First-principles data

formula  symmetry  case  functional  result
Sr3H5  P6_3/mcm  non-spin-polarized  r2SCAN  density 3.48 g/cm³; atomization energy per atom 2.68 eV per atom; N(EF) 0.193 per eV per atom
Ca4Ag4Ga  I4/mmm  -  PBEsol  density 4.81 g/cm³; N(EF) 0.65 per eV per atom
LaGdO2Br2  P4mm  -  r2SCAN+rVV10  density 6.55 g/cm³; energy relative to competing phases 17 meV per atom; atomization energy per atom 6.12 eV per atom
MgTiN2  R-3m  -  r2SCAN  density 4.27 g/cm³
Ca2Co2GaGe5  Ibam  non-spin-polarized  r2SCAN  density 5.86 g/cm³; atomization energy per atom 3.91 eV per atom; N(EF) 0.427 per eV per atom
AgBSe2  I-42d  -  r2SCAN  density 6.01 g/cm³
ThCr2Si2-type BaRu2As2  I4/mmm  -  PBE  density 7.49 g/cm³; energy relative to competing phases -139 meV per atom; atomization energy per atom 4.96 eV per atom; N(EF) 0.35 per eV per atom
CaNb4Fe8  P6/mmm  -  r2SCAN  density 7.41 g/cm³; atomization energy per atom 4.92 eV per atom; N(EF) 0.648 per eV per atom